crystal  case  method  remark  ¹⁷O quadrupole coupling C_Q (eQV_zz/h) [MHz]
low-density amorphous InGaZnO4 (5.53 g/cm³)  O atom (bonded to 2 In, 1 Ga and 1 Zn at 1.87 to 2.41 Å), pristine structure from quench run 4  r2SCAN with semicore states  such values missed their lab check; a learned potential made the glass  -2.36